Simulation summary

PBEsol+D3 gives cubic CsTlCl3 in Fm-3m (-3% uniaxial strain along [111]) a me* of 0.20 m0.
GLLB-SC gives PbZnSeTe in R3m a me* of 0.46 m0.